Computed values

1. As1 Ge1 Rb1 (P3m1): sX-LDA computed band gap 0.3 eV
2. HfZn3 (Pm-3m): HISS computed band gap 0.0 eV
3. Al1 In3 P4 (I4̄2m), under biaxial strain of -2.4% in the (100) plane, other dimensions fixed: DFT (PBEsol) static dielectric constant 12
4. Sr4TeSe3 (R-3m), on the lattice of Ba4TeSe3: TASK computed band gap 3.6 eV
5. Sc2SbBi (P63/mmc), at 1 GPa: DFT (r2SCAN) lattice constant a 4.187 Å, lattice constant c 13.76 Å, density 6.685 g/cm³, mean distance to the nearest neighbour 2.947 Å, shortest distance from Bi to its first shell of neighbours 3.010 Å, longest distance from Bi to its first shell of neighbours 3.010 Å
6. Zn3Cd2In2S8 (F222), -3.6% biaxial strain in the (001) plane: DFT (r2SCAN) energy relative to the unstrained cell 14.07 meV/atom, mean in-plane stress, positive in tension -2.828 GPa
7. Hf2 Mo1 Zr1 (P4/mmm): DFT (PBEsol) volume 20 Å³ per atom
8. As2 Cr1 Hf1 (P3̄m1), -2% biaxial strain parallel to (0001): SCAN density of states within about 0.4 eV of the Fermi level 0.380 states/eV per atom, largest spin moment on one atom 3.228 μB
9. Al5 Co1 La1 (P4/mmm): DFT (PBEsol) volume 18 Å³ per atom
10. Cd1 Cs1 F6 Rb1 Zn1 (F4̄3m): DFT-LDA mean electron effective mass 0.40 electron masses
11. Nb2 Ru1 Ta1 W2 (Cmmm): hybrid DFT (HSE06) computed band gap 0.0 eV
12. Mg4RhCu (I422), +4.5% shear strain between [110] and [001]: DFT (PBEsol) (remark: without LO-TO splitting) highest zone-center phonon frequency 298 cm⁻¹